Simulation summary

According to DFT (LDA), SrLaAg$_2$Si$_2$ (P$\bar{3}$m1) (remark: doubtful: it includes the strain energy of another functional's geometry) has a formation energy from the elements of -0.48 eV/atom.
According to DFT-r2SCAN, Hf2PbN (P63/mmc) has a formation energy from the elements of -0.95 eV/atom.